compound, symmetry, case, experiment, theory, CBM depth below vacuum [eV]
MgO, Fm-3m, "(110) surface, 6.0 Å film", MgO (Fm-3m): electron affinity 1 eV, DFT (LDA), 3.17
monoclinic Nb2CO2Se, P21, "(100) surface, 16.3-Å-thick slab", -, DFT-PBEsol, 5.92